* Ti2VFe3 (space group P63/mmc): GGA-PBEsol (remark: the magnetic order is undecided) net magnetic moment μ 0.0 Bohr magnetons per atom
* RbAgFeF6 (space group Imma): r²SCAN density 4.14 g/cc, energy above the convex hull of competing phases 26 meV/atom, energy of cohesion 3.80 eV per atom
* CrGe4 (space group P-3m1): r²SCAN net magnetic moment μ 0.0 Bohr magnetons per atom
* NaZr2TiSe6 (space group P-31m), u: 9.0, double counting: fixed, bands: pbesol, kelvin: 600: PBEsol+DMFT at 600 K with U = 9 eV and a fixed double counting minimum of the magnetic-ion character at the VBM and at the CBM (DMFT, 0 if gapless or if the gap is set by a wide band) 0.00 %
* Cu3O2F2 (space group P21/c): r2SCAN+U+rVV10 (remark: not an altermagnet) spin polarisation of the current along its most favourable direction 0.00 %, max. AM spin splitting 0.00 eV, avg. altermagnetic splitting ΔE_avg 0.000 eV
* LaNiMn2N3 (space group I4/mmm): r²SCAN enthalpy of formation -0.7 eV per atom
* RbNa(NO3)2 (space group Pc): HSE computed smallest direct band-gap energy E_g,dir 5.24 eV
* PbMg2O4 (space group R3m): r²SCAN modulus of rigidity 56 GPa, elastic modulus (E) 148 GPa
* Si2Se3 (space group P-1): r2SCAN+rVV10 computed smallest direct band-gap energy E_g,dir 2.75 eV
* Co2FeAl (space group P4/mmm): r²SCAN net magnetic moment μ 1.3 Bohr magnetons per atom [expt.: Co2FeAl (Fm-3m): saturation moment per atom = 1.32 μB (low temperature compared to Tc, SQUID magnetometry)]
* Ba3SrAl2Os2O12(111) slab (space group Pn-3m): r²SCAN (remark: may be polar) surface energy σ 1.5 J/m²
* Heusler Ru2VSi: r²SCAN bulk modulus B 274 GPa